formula & space group & system & functional & remark & result \\
\hline
alpha-aluminum oxide & R3̄c & substitutional P impurity at the O site, total magnetic moment 1 μB for q = +4 and 0 μB for q = +3 & r2SCAN + one-dimensional multiphonon theory with HSE06 coupling & it has rearranged away from the named sites; an unsure charge correction; other routes probably dominate; the repulsion is overstated; such values missed their lab check badly, and real capture can be far faster & σp (direct multiphonon, 300 K, q = +3) 2e-24 cm² \\
ferroelectric orthorhombic hafnia & - & substitutional Ta impurity at the Hf site, total magnetic moment 0 μB for q = -3 and 1 μB for q = -4 & r2SCAN + one-dimensional multiphonon theory with HSE06 coupling & the repulsion is overstated; such values missed their lab check badly, and real capture can be far faster & σn(T = 300 K) for direct multiphonon capture of an electron at a defect of charge -3 2.7e-22 cm² \\
alpha-quartz silicon dioxide & - & Pt interstitial defect, total magnetic moment 0 μB for q = 0 and 1 μB for q = -1 & HSE06 + one-dimensional multiphonon theory & one charge is never the lowest (negative U); one vibration describes it poorly; near or past the s-wave limit, so it only shows fast capture; such values missed their lab check badly, and real capture can be far faster & σn(T = 300 K) for direct multiphonon capture of an electron at a defect of charge 0 5.5e-15 cm²; σn(T = 150 K) for direct multiphonon capture of an electron at a defect of charge 0 1.8e-15 cm²; σn(T = 450 K) for direct multiphonon capture of an electron at a defect of charge 0 8.3e-15 cm²; Cn (300 K, direct multiphonon capture, defect charge q = 0 before capture) 9.2e-08 cm³/s; local Arrhenius activation energy of the electron-capture cross-section σn at about 300 K, trap charge 0 before capture 0.03 eV \\
IGZO (InGaZnO₄) & P2/m & Zn antisite on the Ga site, cation-ordered cell, M = 2 μB at charge +1, M = 1 μB at charge 0, metastable structure in charge state +1 & HISS + one-dimensional multiphonon theory with HSE06 coupling & from an extrapolated curve; near or past the s-wave limit, so it only shows fast capture; such values missed their lab check badly, and real capture can be far faster & σp (direct multiphonon, 300 K, q = 0) 1.5e-15 cm² \\